DFT results

DFT (PBEsol) predicts that IrPtNi2GeSi3 (Pm) (1 + 1 superlattice) has an average distance from Pt to its 10 nearest neighbors of 2.622 angstrom and an average distance from Ir to its 10 nearest neighbors of 2.610 angstrom.